| Formula | Space group | Case | Method | Remark | Surface energy σ [J/m²] |
|---|---|---|---|---|---|
| IrF<sub>3</sub>(10-10) slab | R-3c, No. 167 | 5.7 Å thin film | HSE06 | doubtful: it includes the strain energy of another functional's geometry | 1.54 |
| KGeF<sub>2</sub>Cl(010) slab | P2<sub>1</sub>/m, No. 11 | 11.7 Å thin film | vdW-DF-C09 | doubtful: it includes the strain energy of another functional's geometry | 0.26 |